Calculated properties

Crystal & System & Functional & Remark & Initial-state Ga 1s binding-energy shift (relative to its element's mean in the defect-free film) [eV] & Initial-state Ga 1s binding-energy shift (relative to the same atom without the defect) [eV] \\
\hline
amorphous Ga2O3 & Ga atom (with a share of the trapped electrons; neighbours O at 1.88, 1.97, 1.97 and 2.19 Å; nearest metal Ga at 2.41 Å; 3.28 Å from the defect) at interstitial H (charge -1; as a hydroxyl; nearest metals Ga at 2.4 Å, Ga at 2.5 Å, Ga at 2.7 Å, Ga at 3.3 Å and Ga at 3.3 Å) & r²SCAN & not checked against measurements; a learned potential made the glass; metals trap two of the electrons; includes a lasting rearrangement of the glass; without the cell's charged background, about 0.2 eV higher per unit of positive charge; with the core hole its sign may differ & -0.46 & -0.26 \\
amorphous In-Ga mixed oxide with a molar In-to-Ga ratio of 1:5 & Ga atom (bonded to 6 O; 3.62 Å from the defect) at an O vacancy (charge +2; the missing O was bonded to 3 Ga; nearest metals Ga at 1.9 Å, Ga at 1.9 Å, Ga at 2.0 Å, Ga at 3.5 Å and Ga at 3.6 Å) & r²SCAN & not checked against measurements; a learned potential made the glass; without the cell's charged background, about 0.2 eV higher per unit of positive charge; with the core hole its sign may differ & 0.01 & 0.31 \\